r2SCAN run on Na3Ce2SmS6 [C2/m, #12] finished: total magnetization excluding the 4f moments of samarium = 2 μB per formula unit, magnetization excluding the Sm 4f moments = 0.079 T